DFT results

Calculations on an As atom occupying a S lattice site in KMgCuS2 in P-1 (1 in 12) with LDA yield a net spin moment of the cell of 1 μB and a largest spin moment on one atom of 0.371 μB.
Calculations on a Sn atom occupying a Bi lattice site in AgBiF4 in I41md (1 in 4) with r2SCAN yield a net spin moment of the cell of 1 μB and a largest spin moment on one atom of 0.205 μB.
Calculations on a C atom occupying a N lattice site in Ca2BeN2 in I4/mmm (1 in 10) with PBEsol (remark: doubtful: the moment doesn't fit the electron count, so bands are partly filled on this k-mesh) yield a net spin moment of the cell of 0.558 μB and a largest spin moment on one atom of 0.159 μB.
Calculations on a Pt atom occupying a Mo lattice site in wolframite-type NiMoO4 (1 in 4) with r2SCAN yield a net spin moment of the cell of 6 μB and a largest spin moment on one atom of 1.398 μB.